Ag2MgGeTe4 (I-4), (110) surface | DFT-r2SCAN (remark: on (110), next to Ag, Mg and Te) | activation barrier E_a for dissociative adsorption of H2(g) calculated with the r2SCAN functional: 1.019 eV | E_a(H2* dissociation, r2SCAN): 1.15 eV | E_TS for H2 dissociation in r2SCAN: 1.02 eV | dissociative chemisorption energy of H2 with fragments on neighbouring sites at the r²SCAN level: 0.39 eV
Sc4CoRu3 (100) surface (I4/mmm, #139) | the study of a molecule's splitting in DFT (r2SCAN, on a path from the gas that only a learned potential relaxed) (remark: on (100)) | activation barrier E_a for dissociative adsorption of H2(g) calculated with the r2SCAN functional: 0 eV
Co3Te8 (10-10) surface (R-3, #148) | DFT-r2SCAN (remark: on (10−10), next to Co and Te) | activation barrier E_a for dissociative adsorption of H2(g) calculated with the r2SCAN functional: 0.602 eV | dissociative chemisorption energy of H2 with fragments on neighbouring sites at the r²SCAN level: 0.56 eV | E_TS for H2 dissociation in r2SCAN: 0.60 eV
Zr4AlN2 (0001) surface (P6_3/mmc, #194) | DFT-r2SCAN (remark: on (0001), with the saddle 0.36 eV below the gas) | activation barrier E_a for dissociative adsorption of H2(g) calculated with the r2SCAN functional: 0 eV
TaNb2W2 (I4/mmm), (110) surface | DFT-r2SCAN (remark: on (110), nearest to Ta) | activation barrier E_a for dissociative adsorption of H2(g) calculated with the r2SCAN functional: 0.01 eV
Y6SnS4 (130) surface (Cmcm, #63) | DFT-r2SCAN (remark: on (130), with the saddle 0.13 eV below the gas) | activation barrier E_a for dissociative adsorption of H2(g) calculated with the r2SCAN functional: 0 eV
ScSbS3 (001) surface (Pnma, #62) | DFT-r2SCAN (remark: on (001), next to S and Sb) | activation barrier E_a for dissociative adsorption of H2(g) calculated with the r2SCAN functional: 1.906 eV | E_TS for H2 dissociation in r2SCAN: 1.91 eV | dissociative chemisorption energy of H2 with fragments on neighbouring sites at the r²SCAN level: 1.26 eV
Zr3NiO (010) surface (Cmcm, #63) | DFT-r2SCAN (remark: on the Zr side of (010), with the saddle 0.25 eV below the gas) | activation barrier E_a for dissociative adsorption of H2(g) calculated with the r2SCAN functional: 0 eV